At the vdW-DF level, ScNb4Fe5 (space group P4/mmm) shows a density of states within about 0.2 eV of the Fermi energy of 0.816 states/eV per atom, an electron spin polarization in an energy window around E_F of 62.01 % and a maximum atom-resolved spin moment of 1.182 μ_B.
At the rev-vdW-DF2 level, HgCdSTe (space group R3m) (biaxially strained by -2% in the (0001) plane) (remark: without LO-TO splitting) shows a top zone-centre optical mode of 248 cm^-1.
According to LDA, HfW2O8 (space group P-3m1) (remark: doubtful: it includes the strain energy of another functional's geometry) has a formation enthalpy of -2.73 eV/atom.
At the r2SCAN level, Ag3Au5Al6 (space group Amm2) (under 7.5 GPa) shows a volume of 15.5 Å³ per atom.